DSH gives rhombohedral ordered Cd0.2Zn0.8S0.4Se0.6 (R3m) a calculated energy band gap of 2.85 eV.
HSE06 hybrid DFT predicts that tetragonal ordered Cs0.5K0.5MgSb0.25As0.75 (I4mm) (biaxial ε∥ = -1.5%, (001) plane) has an ε⊥ (normal to the (001) plane) of 1.696 %.
GGA-PBEsol predicts that orthorhombic CoNi2RhAl4 (Pmmm) has an electrical resistivity at 300 K of 10.6 micro-ohm cm.
r2SCAN meta-GGA predicts that monoclinic SrMgTi2SnO8 (Cm) has a calculated energy band gap of 3.27 eV.
r2SCAN meta-GGA gives LiScTe2 (R-3m) an average volume per atom of 26.2 Å³/atom.
DFT-LDA gives rhombohedral BiInSb2S6 (R3m) an average volume per atom of 22.9 Å³/atom.
PBEsol on HSE06 bands with spin–orbit coupling predicts that zinc blende GaN (F-43m) has an electron mobility averaged over all directions at 300 K of 2072 cm²/Vs, an electron mobility along the stress direction at 300 K of 2072 cm²/Vs, a mean electron mobility transverse to the applied stress at 300 K of 2072 cm²/Vs, a hole mobility at 300 K averaged over x, y and z of 92.67 cm²/Vs, a μp (∥ stress, 300 K) of 92.67 cm²/Vs and an average hole mobility perpendicular to the stress at 300 K of 92.67 cm²/Vs. Experimentally, it has an electron mobility of 760 cm²/(V s) (β, 300 K) and a hole mobility of 350 cm²/(V s) (zincblende, 300 K).
r2SCAN meta-GGA gives Re2CoAl3 (P4/mmm) a ρ of 10.74 g/cm³, a mean nearest-neighbor separation of 2.555 Å, a unit-cell edge length a of 2.940 Å, a lattice parameter c of 9.167 Å and an average nearest-neighbor distance at the 12-coordinate Re site of 2.730 Å.